Mg₂Ir₅GaB₂ [#127], cobalt dopant on an iridium site (4-fold site), on 1 of 20 sublattice sites
functional: r2SCAN meta-GGA
substitution energy: 0.6 eV

LiBa₂AgP₂ [#187], palladium dopant on a lithium site, on 1 of 4 sublattice sites
functional: MACE-MPA-0 (machine-learned potential)
substitution energy: 0.2 eV

Y₂Sc₃GaN₆(100) surface [#12], d_slab = 13.7 Å
functional: HSE06 hybrid DFT
theoretical lowest direct band-gap energy E_dir: 1.412 eV

Zr₆Al₂P [#189]
functional: r2SCAN meta-GGA
atomic volume: 20 Å^3/atom

B8 BaO(112̄0) surface, d_slab = 11.2 Å
functional: HSE06 hybrid DFT
conduction band minimum below the vacuum level: 0.7 eV
measured: BaO (Fm-3m): electron affinity = 1 eV

LaAu₄AgGa₂(112̄0) surface [#166], d_slab = 11.1 Å
functional: HSE06 hybrid DFT
workfunction: 4.0 eV

Sc₂Pt₂In [#127], neutral platinum vacancy, 30-site supercell
functional: r2SCAN meta-GGA
average DOS within approximately ±0.4 eV of the Fermi level: 0.621 states/eV per atom

InGa₄NAs₄ [#8]
functional: r²SCAN+D3(BJ)-ATM
formation energy per atom: -0.3 eV per atom

V₅Rh₄Pd [#123]
functional: HISS
remark: doubtful: the k-mesh, or the interpolation on it, may be too coarse
average DOS within approximately ±0.4 eV of the Fermi level: 0.724 states/eV per atom

Hf2TiN2 [C2/m]
functional: r2SCAN meta-GGA
average distance d_avg from Hf to the 4 nearest atoms: 2.252 Å

Ca2AlSi [Amm2], (010) surface, 19.9 Å film
functional: PBEsol+D3
remark: doubtful: it includes the strain energy of another functional's geometry
specific surface energy: 1.1 J m-2

La10Sn3Sb3 [P-62m], neutral La vacancy (next to 10 La, 3 Sb and 2 Sn), 32-atom cell
functional: r2SCAN meta-GGA
average DOS within approximately ±0.4 eV of the Fermi level: 0.957 states/eV per atom

Cd₂Zn₄STe₂Se₃ [#8]
functional: PET-OMat-S (machine-learned potential)
bulk modulus B: 48 GPa

MnZnTi₂O₆ [#146], neutral oxygen vacancy (site 2 of 2), pure-element reservoirs, 40-atom supercell
functional: HSE06 hybrid DFT
remark: doubtful: it includes the strain energy of another functional's geometry
ΔEf: 5.6 eV

Y₂Rh₂Zn(100) surface [#15], d_slab = 4.8 Å
functional: HSE12s
theoretical energy band gap: 0.0 eV

In₄Ga₄SSe₇ [#1], neutral gallium vacancy (site 4 of 4), pure-element reservoirs, 32-atom supercell
functional: rVV10
remark: doubtful: it relaxed to a cell whose proportions differ from the given one's by over 8%
ΔEf: 2.3 eV

HgZn₄S₃Te₂ [#160]
functional: DFT (PBEsol)
formation energy per atom: -0.5 eV per atom

6R-TaS₂ [#160], iron dopant on a tantalum site (site 1 of 2), on 1 of 8 sublattice sites
functional: DFT-LDA
remark: doubtful: it includes the strain energy of another functional's geometry
substitution energy: 1.9 eV

Fe₂Al(110) surface [#141], d_slab = 3.8 Å
functional: r2SCAN meta-GGA
total magnetic moment per atom: 1.8 μB/atom

Ge2Si [P-3m1]
functional: MS-B86bl
theoretical maximum bandgap in the neighbourhood of the Fermi energy: 0.704 eV
theoretical energy separation between the highest filled and lowest empty states: 0.704 eV

Sr₂ScCuO₆ [#225]
functional: HSE06 hybrid DFT
remark: doubtful
theoretical energy band gap: 0.8 eV

MgHg₆Te₇ [#8]
functional: vdW-DF3-opt1
theoretical energy separation between the highest filled and lowest empty states: 0.000 eV

Hf₄Zr₃Ti(010) surface [#31], d_slab = 12.6 Å
functional: DFT (PBEsol)
specific surface energy: 2.0 J m-2

SnSi9 [I-4], neutral Si-on-Sn antisite, 40-atom cell
functional: HSE06 hybrid DFT
theoretical maximum bandgap in the neighbourhood of the Fermi energy: 1.157 eV
theoretical energy separation between the highest filled and lowest empty states: 1.157 eV